DFT results

r²SCAN-L run on CaHg2Cd2S5 [Imm2] finished: volume per atom = 27.0 Å^3/atom